Calculated properties

HgF2 [#62], uniaxial strain ∥ [100]: +1% by r2SCAN (remark: without LO-TO splitting) → maximum zone-center phonon frequency (no LO-TO splitting) 385 cm-1
NaZr2BiTe2 [R-3m] by TPSS (remark: doubtful: it includes the strain energy of another functional's geometry) → enthalpy of formation -0.72 eV atom⁻¹
Cu2HgSiSe4 [I-42m], -1.5% biaxial strain in the (001) plane by PBEsol+D3(BJ) → average volume per atom 21.3 Å3/atom
W7Cu [C2/m], on the lattice of W7Ag by HISS → calculated electronic band gap 0.00 eV
LaFeAl4Ge2 [R-3m] by SevenNet-l3i5 (machine-learned potential) → bulk modulus B 85 GPa
MgZnCdSeTe2 [C2] by r2SCAN → directionally averaged hole effective mass (harmonic mean) 0.316 m₀, highest phonon frequency at q = 0 for the cell used in the calculation 276.4 cm-1, MgZn2SeTe2–MgCd2SeTe2 mixing energy (Imm2 endmembers as reference) 0.833 meV atom⁻¹
Sc6Sn2O [#164] by r²SCAN+rVV10 → electronic density of states near the Fermi level (within about 0.2 eV) 1.128 states/eV per atom
HfPt2Si2 [#139] by RPA@r²SCAN → enthalpy of formation -0.65 eV atom⁻¹
Rh3PtGa2 [P2/m], +2% biaxial strain in the (001) plane by MACE-MPA-0 (machine-learned potential) (remark: without LO-TO splitting) → maximum zone-center phonon frequency (no LO-TO splitting) 219 cm-1
Rb2Cu2HfS4 [#21] by PET-OMat-S (machine-learned potential) → Voigt–Reuss–Hill shear modulus 16.99 GPa, VRH-averaged elastic modulus E 42.53 GPa, Poisson's ratio νH in the Hill approximation 0.252, polycrystalline longitudinal sound velocity 3.374 km s⁻¹, isotropic aggregate VS 1.944 km s⁻¹, θD from the mean sound velocity 220.3 K
YHgNS [#166] by PET-OMat-S+D3(BJ) (machine-learned potential) → wavenumber of the lowest-lying optical phonon at the Brillouin zone centre (negative if imaginary) 39.63 cm-1
ZrTi2Ni3Si3 [#156], (0001) in-plane biaxial strain of +3% by PBEsol → total energy per atom referenced to zero strain 25.36 meV atom⁻¹, mean in-plane stress (negative in compression) 8.876 GPa
Ga2AlAs3 [#119] by r2SCAN → calculated electronic band gap 1.37 eV
Mg3Ir2RuIn3 [#189] by PBEsol → enthalpy of formation -0.08 eV atom⁻¹
GeBi2STe3 [R3m] by rVV10 (remark: without LO-TO splitting) → maximum zone-center phonon frequency (no LO-TO splitting) 193 cm-1
CuIn2SnBi [P3m1], on the lattice of AuIn2SnBi by HISS (remark: without LO-TO splitting) → maximum zone-center phonon frequency (no LO-TO splitting) 138 cm-1
CaZrSe2 [#194] by SevenNet-l3i5 (machine-learned potential) → bulk modulus B 75 GPa
Fr2MoCuI6 [#225], under 0.5 GPa by BEEF-vdW (remark: not the ground state) → wavenumber of the lowest-lying optical phonon at the Brillouin zone centre (negative if imaginary) -37.62 cm-1
MgHg2Se2Te [Cm] by r2SCAN → average nearest-neighbor distance at the 4-coordinate Hg site 2.739 Å
PH2F3 [Cmcm], at 2 GPa by optB88-vdW → average volume per atom 10.0 Å3/atom
Fe5Si [#12] by LDA → net spin moment 1.46 μB per atom
Ca2AuIn [#123] by LDA → electronic density of states near the Fermi level (within about 0.2 eV) 0.574 states/eV per atom
Sc2Te [#139] by r²SCAN+SOC → average volume per atom 22.6 Å3/atom
Rb2AgInCl6 [Fm-3m], on the lattice of Rb2AgGaCl6 by HSE06 → calculated electronic band gap 2.28 eV